HSE06 predicts that AgZn2Te3 in Cc has a computed band gap E_g of 0.00 eV. HSE06 gives RbMoBr3Cl3 in Cm a computed band gap E_g of 1.21 eV. HSE06 predicts that SBr3Cl in Pmn21 has a computed band gap E_g of 2.92 eV. HSE06 gives Cu2CdGeTe3Se in Cm a computed band gap E_g of 0.65 eV. r2SCAN+rVV10 predicts that C6H13Cl2NO5 in P21 has a computed band gap E_g of 4.93 eV. HSE06 predicts that Y4N2S3 in C2/m has a computed band gap E_g of 2.34 eV. HSE06 predicts that Sb3O4Cl in P2/c has a computed band gap E_g of 3.92 eV. HSE06 gives Y7CuS5 in Cmcm a computed band gap E_g of 0.00 eV. HSE06 gives Ti2WO6 in C2/m a computed band gap E_g of 0.21 eV. r²SCAN predicts that ZrTi3Ir4 in P4/mmm has a computed band gap E_g of 0.00 eV. HSE06 gives Pu(PO4)F in Pnma a computed band gap E_g of 2.93 eV. HSE06 predicts that Fe2CrTi3(PO4)6 in P1 has a computed band gap E_g of 1.54 eV.